DFT results

crystal & space group & system & method & remark & result \\
\hline
aqueous [Ag(SO4)2(H2O)]³⁻ ion & - & T-shaped, singlet, ligand bound by 2 sulfuryl O; ligand, in any protonation state: sulfate & ωB97M-V/SMD//B3LYP-D4 with 12 explicit outer waters & - & total intrinsic atomic orbital charge on the outer waters -0.64 e \\
WC & P-6m2 & Rh migration by the vacancy mechanism, on C's site, paired with a vacancy of C, rich limits set by the pure elements or spontaneous vacancies, ignoring other compounds & optB86b-vdW on r2SCAN geometries & the same calculation in r2SCAN missed its lab check; an upper bound; diffusion in real samples may be far faster & activation energy of diffusion with equilibrium vacancies (W-rich) 4.67 eV; activation energy of diffusion with equilibrium vacancies (C-rich) 5.16 eV \\